Calculated properties

[DFT (PBEsol)] Pca2₁ Hf0.5Zr0.5O2 with 3.12% Ba on cation sites, compensated by vacancies on 1.56% of O sites, (001) film, -1% biaxial strain, Zr16Hf15BaO63 SQS cell, homogeneous polarization switching via Pbcm with O crossing the cation planes (remark: not checked against measurements): polarization switching barrier = 139.3 meV per formula unit, end-point energy difference of the switching path (final minus initial) at fixed dopant arrangement = 0.5 meV per formula unit, spontaneous polarization P_s (half the switched charge along c) = 63.2 μC cm⁻²
[DFT (r2SCAN)] polar orthorhombic (Pca21) ZrO2 with S on 3.12% of the anion sites, stress-free, Zr32O62S2 cell, uniform polarization reversal with the polar and spacer layers swapping roles (remark: not checked against measurements): polarization switching barrier = 68.6 meV per formula unit, end-point energy difference of the switching path (final minus initial) at fixed dopant arrangement = 32.6 meV per formula unit, spontaneous polarization P_s (half the switched charge along c) = 52.2 μC cm⁻²
[r2SCAN+rVV10] Pca2₁ HfO2 with 6.25% Nd on cation sites, compensated by vacancies on 1.56% of O sites, (111)-oriented film at -2% epitaxial strain, biaxial, one Hf30Nd2O63 special quasirandom structure, uniform switching through the t-phase (remark: not checked against measurements): polarization switching barrier = 68.2 meV per formula unit, end-point energy difference of the switching path (final minus initial) at fixed dopant arrangement = 43.6 meV per formula unit, spontaneous polarization P_s (half the switched charge along c) = 50.2 μC cm⁻², out-of-plane component of the spontaneous polarization (P_s) = 30.0 μC cm⁻²
[DFT (PBEsol)] Zn-Ti co-doped wurtzite AlN with 16.7% Zn and 16.7% Ti on the cation sites, (0001) epitaxial film, biaxial strain of 0%, alloy modelled by one Al32Zn8Ti8N48 SQS, spatially uniform P reversal passing through hexagonal BN-like layers (remark: not checked against measurements): polarization switching barrier = 293.6 meV per formula unit, end-point energy difference of the switching path (final minus initial) at fixed dopant arrangement = -2.3 meV per formula unit, spontaneous polarization P_s (half the switched charge along c) = 128.0 μC cm⁻²
[DFT (PBEsol)] Pca2₁ HfO2 with 12.5% Al on cation sites, compensated by vacancies on 3.12% of O sites, film orientation (111), biaxial strain 0%, one Hf28Al4O62 SQS, switching path: uniform, polar ↔ spacer layer swap (remark: not checked against measurements; a more distorted form of the stress-free polar phase is lower; another path to the same state is lower): polarization switching barrier = 16.2 meV per formula unit
[HSE06 on r2SCAN+rVV10 geometries] nitrogen-doped polar orthorhombic Hf0.5Zr0.5O2 (space group Pca2_1), N on 3.12% of anion sites, compensating V_O on 1.56% of O sites, (001)-oriented film at -2% epitaxial strain, biaxial, one Hf16Zr16O61N2 special quasirandom structure, uniform switching through the t-phase (remark: not checked against measurements): polarization switching barrier = 45.7 meV per formula unit
[DFT (r2SCAN)] Zn0.67Mg0.33O (wurtzite), La content 4.17% of cation sites, compensating cation vacancies 2.08% of cation sites, 0 GPa, one Zn29Mg16La2O48 quasirandom supercell, lowest of the unconstrained ferroelectric switching paths found, 48 formula units (remark: not checked against measurements): polarization switching barrier = 45.2 meV per formula unit
[DFT (PBEsol)] Pca2_1 HfO2:Ca with 3.12% Ca on the cation sublattice and 1.56% compensating plus 3.12% uncompensated V_O on the O sublattice, zero external stress, single Hf31CaO61 SQS cell, concerted ferroelectric switching by O migration across the cation layers via Pbcm (remark: not checked against measurements): polarization switching barrier = 159.8 meV per formula unit, end-point energy difference of the switching path (final minus initial) at fixed dopant arrangement = 13.4 meV per formula unit, spontaneous polarization P_s (half the switched charge along c) = 66.1 μC cm⁻²
[HSE06 on r2SCAN+rVV10 geometries] polar orthorhombic (Pca21) ZrO2 with Pr on 6.25% of the cation sites and compensating vacancies on 1.56% of the O sites, stress-free, one quasi-random Zr30Pr2O63 cell, uniform polarization reversal with the polar and spacer layers swapping roles (remark: not checked against measurements): polarization switching barrier = 33.6 meV per formula unit
[DFT (LDA)] Al,Nb-codoped polar orthorhombic HfO2 (Pca2₁) with 6.25% Al and 6.25% Nb on the cation sites, film orientation (001), -2% biaxial strain, single quasi-random Hf28Al2Nb2O64 supercell, lowest unconstrained path located for switching 32 formula units (remark: not checked against measurements; the path passes a structure below both polar states): polarization switching barrier = 31.0 meV per formula unit
[HSE06 on r2SCAN+rVV10 geometries] polar orthorhombic (Pca21) HfO2 with La on 6.25% of the cation sites and Nb on 6.25% of the cation sites, (001) film at 0% biaxial strain, one quasi-random Hf28La2Nb2O64 cell, uniform polarization reversal through the tetragonal structure (remark: not checked against measurements): polarization switching barrier = 50.4 meV per formula unit
[HSE06 on r2SCAN+rVV10 geometries] AlN (wurtzite), Hf content 6.25% of cation sites, compensating cation vacancies 2.08% of cation sites, (0001) epitaxial film, biaxial strain of +2%, alloy modelled by one Al44Hf3N48 SQS, spatially uniform P reversal passing through hexagonal BN-like layers (remark: not checked against measurements): polarization switching barrier = 223.1 meV per formula unit
[DFT (r2SCAN)] wurtzite-type GaN with indium substituted on 16.7% of the cation sites, (0001) epitaxial film, biaxial strain of -1%, alloy modelled by one Ga40In8N48 SQS, spatially uniform P reversal passing through hexagonal BN-like layers (remark: not checked against measurements): polarization switching barrier = 585.9 meV per formula unit, end-point energy difference of the switching path (final minus initial) at fixed dopant arrangement = 0.2 meV per formula unit, spontaneous polarization P_s (half the switched charge along c) = 132.2 μC cm⁻²
[DFT (PBEsol)] Al,V-codoped polar orthorhombic HfO2 (Pca2₁) with 3.12% Al and 3.12% V on the cation sites, 0 GPa, one Hf30AlVO64 quasirandom supercell, lowest of the unconstrained ferroelectric switching paths found, 32 formula units (remark: not checked against measurements): polarization switching barrier = 38.9 meV per formula unit
[HSE06 on r2SCAN+rVV10 geometries] nitrogen-doped polar orthorhombic ZrO2 (space group Pca2_1), N on 3.12% of anion sites, compensating V_O on 1.56% of O sites, (001) thin film, ε_biaxial = +2%, Zr32O61N2 supercell, coherent switching by interchange of the polar and spacer layers (remark: not checked against measurements; the path passes a structure below both polar states): polarization switching barrier = 20.2 meV per formula unit
[HSE06 on r2SCAN+rVV10 geometries] polar orthorhombic (Pca21) Hf0.5Zr0.5O2 with Al on 6.25% of the cation sites and F on 3.12% of the anion sites, stress-free, one quasi-random Hf15Zr15Al2O62F2 cell, uniform polarization reversal with the polar and spacer layers swapping roles (remark: not checked against measurements; may be too low, as this method's own top may lie elsewhere; another path to the same state is lower): polarization switching barrier = 29.9 meV per formula unit
[DFT (PBEsol)] Be-Si co-doped wurtzite GaN with 4.17% Be and 4.17% Si on the cation sites, zero stress, single Ga44Be2Si2N48 SQS, homogeneous polarization switching via the nonpolar h-BN-like phase (remark: not checked against measurements): polarization switching barrier = 459.7 meV per formula unit, end-point energy difference of the switching path (final minus initial) at fixed dopant arrangement = -1.2 meV per formula unit, spontaneous polarization P_s (half the switched charge along c) = 135.7 μC cm⁻²
[r2SCAN+rVV10] polar orthorhombic (Pca21) Hf0.75Zr0.25O2 with Ge on 6.25% of the cation sites, stress-free, one quasi-random Hf23Zr7Ge2O64 cell, uniform polarization reversal with oxygen crossing the cation planes, through Pbcm (remark: not checked against measurements): polarization switching barrier = 165.9 meV per formula unit, end-point energy difference of the switching path (final minus initial) at fixed dopant arrangement = -0.1 meV per formula unit, spontaneous polarization P_s (half the switched charge along c) = 77.3 μC cm⁻²
[HSE06 on r2SCAN+rVV10 geometries] wurtzite AlN with Ca on 16.7% of the cation sites and Si on 16.7% of the cation sites, (0001) film at -2% biaxial strain, one quasi-random Al32Ca8Si8N48 cell, uniform polarization reversal through the layered hexagonal structure (remark: not checked against measurements): polarization switching barrier = 585.1 meV per formula unit
[r2SCAN+rVV10] Zn-Ti co-doped wurtzite AlN with 8.33% Zn and 8.33% Ti on the cation sites, (0001) epitaxial film, biaxial strain of +1%, alloy modelled by one Al40Zn4Ti4N48 SQS, spatially uniform P reversal passing through hexagonal BN-like layers (remark: not checked against measurements): polarization switching barrier = 286.1 meV per formula unit, end-point energy difference of the switching path (final minus initial) at fixed dopant arrangement = 3.5 meV per formula unit, spontaneous polarization P_s (half the switched charge along c) = 125.5 μC cm⁻²
[DFT (LDA)] wurtzite-type ZnO with beryllium substituted on 8.33% of the cation sites, (0001) epitaxial film, biaxial strain of +1%, alloy modelled by one Zn44Be4O48 SQS, spatially uniform P reversal passing through hexagonal BN-like layers (remark: not checked against measurements): polarization switching barrier = 219.7 meV per formula unit, end-point energy difference of the switching path (final minus initial) at fixed dopant arrangement = 0.0 meV per formula unit, spontaneous polarization P_s (half the switched charge along c) = 86.3 μC cm⁻²
[r2SCAN+rVV10] ZrO2 in the polar orthorhombic Pca2_1 phase, (011)-oriented film under -1% epitaxial (biaxial) strain, coherent switching in which polar and spacer layers interchange (remark: not checked against measurements): polarization switching barrier = 40.5 meV per formula unit, spontaneous polarization P_s (half the switched charge along c) = 55.9 μC cm⁻², out-of-plane component of the spontaneous polarization (P_s) = 39.9 μC cm⁻²
[DFT (LDA)] Pca2₁ ZrO2 with 3.12% Zn on cation sites, compensated by vacancies on 1.56% of O sites, film orientation (111), biaxial strain 0%, one Zr31ZnO63 SQS, switching path: uniform, polar ↔ spacer layer swap (remark: not checked against measurements): polarization switching barrier = 38.0 meV per formula unit, end-point energy difference of the switching path (final minus initial) at fixed dopant arrangement = 20.9 meV per formula unit, spontaneous polarization P_s (half the switched charge along c) = 51.8 μC cm⁻²
[DFT (LDA)] Y,P-codoped polar orthorhombic HfO2 (Pca2₁) with 3.12% Y and 3.12% P on the cation sites, zero external stress, single Hf30YPO64 SQS cell, concerted ferroelectric switching by O migration across the cation layers via Pbcm (remark: not checked against measurements): polarization switching barrier = 168.1 meV per formula unit, end-point energy difference of the switching path (final minus initial) at fixed dopant arrangement = 2.9 meV per formula unit, spontaneous polarization P_s (half the switched charge along c) = 73.7 μC cm⁻²
[DFT (PBEsol)] wurtzite Al0.67Sc0.33N with Y on 16.7% of the cation sites, (0001) film at +1% biaxial strain, one quasi-random Al24Sc16Y8N48 cell, uniform polarization reversal through the layered hexagonal structure (remark: not checked against measurements): polarization switching barrier = 93.0 meV per formula unit, end-point energy difference of the switching path (final minus initial) at fixed dopant arrangement = 0.4 meV per formula unit
[DFT (LDA)] Pca2₁ ZrO2 with 6.25% Ho on cation sites, compensated by vacancies on 1.56% of O sites, zero external stress, single Zr30Ho2O63 SQS cell, concerted ferroelectric switching by O migration across the cation layers via Pbcm (remark: not checked against measurements): polarization switching barrier = 133.7 meV per formula unit, end-point energy difference of the switching path (final minus initial) at fixed dopant arrangement = 2.1 meV per formula unit, spontaneous polarization P_s (half the switched charge along c) = 66.7 μC cm⁻²
[DFT (LDA)] Pca2₁ HfO2 with 6.25% Sc on cation sites, compensated by vacancies on 1.56% of O sites, (001) film, +1% biaxial strain, Hf30Sc2O63 SQS cell, homogeneous polarization switching via Pbcm with O crossing the cation planes (remark: not checked against measurements): polarization switching barrier = 162.3 meV per formula unit, end-point energy difference of the switching path (final minus initial) at fixed dopant arrangement = 1.8 meV per formula unit, spontaneous polarization P_s (half the switched charge along c) = 67.2 μC cm⁻²
[HSE06 on r2SCAN+rVV10 geometries] Mg-Sn co-doped wurtzite GaN with 12.5% Mg and 12.5% Sn on the cation sites, 0 GPa, one Ga36Mg6Sn6N48 quasirandom supercell, lowest of the unconstrained ferroelectric switching paths found, 48 formula units (remark: not checked against measurements): polarization switching barrier = 91.5 meV per formula unit
[HSE06 on r2SCAN+rVV10 geometries] polar orthorhombic ZrO2 with Ce substituting for 12.5% of the cations, film orientation (001), biaxial strain -2%, one Zr28Ce4O64 SQS, switching path: uniform, polar ↔ spacer layer swap (remark: not checked against measurements): polarization switching barrier = 22.7 meV per formula unit
[HSE06 on r2SCAN+rVV10 geometries] Sr,Nb-codoped polar orthorhombic Hf0.5Zr0.5O2 (Pca2₁) with 6.25% Sr and 12.5% Nb on the cation sites, σ = 0, one Hf13Zr13Nb4Sr2O64 SQS supercell, coherent polarization reversal with polar/spacer layer exchange (remark: not checked against measurements; may be too low, as this method's own top may lie elsewhere; another path to the same state is lower): polarization switching barrier = 22.6 meV per formula unit
[DFT (r2SCAN)] Al0.75Sc0.25N (wurtzite), Si content 6.25% of cation sites, compensating cation vacancies 2.08% of cation sites, film orientation (0001), +2% biaxial strain, single quasi-random Al32Sc12Si3N48 supercell, lowest unconstrained path located for switching 48 formula units (remark: not checked against measurements): polarization switching barrier = 56.0 meV per formula unit
[DFT (r2SCAN)] Li-Si co-doped wurtzite AlN with 2.08% Li and 4.17% Si on the cation sites, zero stress, single Al45Si2LiN48 SQS, homogeneous polarization switching via the nonpolar h-BN-like phase (remark: not checked against measurements): polarization switching barrier = 231.8 meV per formula unit, end-point energy difference of the switching path (final minus initial) at fixed dopant arrangement = -0.5 meV per formula unit, spontaneous polarization P_s (half the switched charge along c) = 135.1 μC cm⁻²